Calculated properties

formula; case; functional; remark; estimated outward kinetic energy of the ejected I atom after a recoil of 3.1 eV [eV]
pristine Cu(111) after an uptake of 6.1 I atoms nm⁻²; recoil ejection of I from the surface, I knocked outward at 0° to the surface normal, no atom higher, 3 I-Cu bonds to the substrate, 0.66 nm² supercell at 0 K; r2SCAN molecular dynamics; "not checked against measurements; may be off, as the trajectory didn't conserve energy well"; 0.05